Simulation summary

| compound | case | method | remark | result |
|---|---|---|---|---|
| interstitial hydrogen in amorphous indium silicon oxide (In:Si = 5:1) | independent structural model 6 with 155 atoms | HSE06 (relaxed in HSE06) + transition-state theory with r²SCAN prefactors | a learned potential made the glass; the activation energy is too high, to judge by measurements on In-Ga-Zn oxides | activation energy of the defect's diffusivity at charge +1, 100 to 400 °C 1.58 eV; log10 of the diffusion prefactor in cm²/s (charge +1, 100 to 400 °C) -1.4 |
| SrTiO₃ in the perovskite structure with 4 Ca and 4 Hf substituting for Sr and Ti, respectively, per 8 f.u. | one quasi-random structure, cell and atomic positions fully optimized | HSE06 on r²SCAN+rVV10 geometries | not checked against measurements; the perovskite cell's tilts and polarity may come from its cation order | E − 0.5 E(perovskite SrTiO₃) − 0.5 E(perovskite CaHfO₃) 137.4 meV per formula unit |